GGA-PBEsol run on hexagonal Sc₃Hf₂B₄N₃ (P6₃mc) finished: net moment = 0.0 μB per atom